Simulation summary

Within DFT (PBEsol), wurtzite AlN with In on 8.33% of the cation sites and Y on 8.33% of the cation sites (stress-free, one quasi-random Al40In4Y4N48 cell) (remark: the same calculation in r2SCAN+rVV10 missed its lab check) is found to have a k_t² of 8.0 %.